Computed values

Compound & Symmetry & System & Functional & Remark & Result \\
\hline
LuCoNi3P2 & Pmn21 & wavelength: 633, thickness: 10 & DFT (PBEsol) & - & minimum principal-axis plasma energy ħω_p,min 2.18 eV; intermediate principal plasma energy normalized to the largest 0.87; power reflection coefficient at 633 nm 55 %; plasmonic figure of merit −ε′/ε″ at 633 nm 0.22; perceptual lightness L* 76; a* (redness/greenness) 1 \\
CsBi$_5$S$_8$ & C2/m & - & HSE06 hybrid DFT & - & calculated band-gap energy 1.59 eV \\
BaPdIn & P2$_1$3 & - & DFT (PBE) & - & mass density 6.16 g/cm³; ΔE vs. competing phases 19 meV/atom; cohesive energy of the solid 3.22 eV/atom; electronic density of states at the Fermi level N(E$_F$) 0.61 per eV per atom \\
SrSn$_2$GeSe$_4$ & Cmmm & - & HSE06 hybrid DFT & - & calculated band-gap energy 0.00 eV \\
ZrNiAl & P$\bar{6}$2m & - & PBEsol, harmonic & - & lowest zone-centre optic phonon wavenumber calculated with PBEsol (negative when imaginary) 144 1/cm; ω$_{max}$(Γ) (PBEsol, no NAC) 334 1/cm; PBEsol frequency of the softest cell-doubling mode (negative values denote imaginary modes) -29 1/cm; GGA-PBEsol frequency of the leading phonon instability (negative, 0 if absent) -29 1/cm; highest phonon frequency calculated with PBEsol 368 1/cm \\
Ca$_2$ZnMoN$_4$ & I$\bar{4}$ & - & r2SCAN meta-GGA & - & calculated E$_P$ at the smallest direct gap 1.58 eV \\
ErMgGa$_3$ & Cmcm & - & a learned potential, quasi-harmonic to first order, on a structure that the potential relaxed and DFT didn't & - & thermal expansion coefficient along the c axis at 300 K from a machine-learned potential 17.7 10⁻⁶/K \\
B19 AuCd & Pmma & - & anisotropic Eliashberg theory in PBEsol & - & T$_c$ (aniso. Eliashberg) 0.1 K \\
Sn2O3 & P21/c & - & an independent-particle absorption spectrum (r2SCAN, shifted to HSE06's gap) & - & birefringence value (Δn) at λ = 589 nm 0.092; RI at 589 nm 2.33; calculated blueshift of the optical absorption onset from the electronic band gap 0.23 eV \\
LiPt$_3$Sn$_2$ & P$\bar{3}$m1 & - & r2SCAN meta-GGA & - & ħω_p (r²SCAN) 6.25 eV; r2SCAN square-wire resistivity ρ (w = 8 nm, T = 300 K) 19.4 μΩ·cm; phonon-limited resistivity at 77 K from the Ziman formula (r2SCAN) 2.49 μΩ·cm; phonon-limited temperature coefficient of resistivity α (r2SCAN, 300 K) 0.34 % per K; r2SCAN Drude scattering time τ at 300 K 11.2 fs; ratio of the resistivity along the least conductive direction to that along the most conductive 2.13 \\
LiMgN & F-43m & - & HSE06 hybrid DFT & - & atomic volume 10.1 Å³/atom \\
Li$_7$BaZn$_4$ & P$\bar{3}$m1 & - & r2SCAN meta-GGA & - & atomic volume 20.2 Å³/atom \\
Al$_2$TeO$_6$ & P4$_2$/mnm & - & HSE06 hybrid DFT & - & calculated lowest direct bandgap 4.24 eV \\
CaCuSbAs & P4/nmm & wavelength: 633, thickness: 10 & DFT (PBEsol) & - & minimum principal-axis plasma energy ħω_p,min 2.52 eV; power reflection coefficient at 633 nm 58 %; plasmonic figure of merit −ε′/ε″ at 633 nm 0.72; perceptual lightness L* 71; a* (redness/greenness) 16; b* (yellowness/blueness) 10 \\
CsLiHfZrS$_5$ & Cm & - & r2SCAN+rVV10 & without LO-TO splitting & top zone-centre optical mode 410 1/cm \\
Ba$_3$Bi$_2$ZrO$_9$ & P3c1 & - & r2SCAN meta-GGA & - & total magnetic moment per atom 0.00 μB/atom \\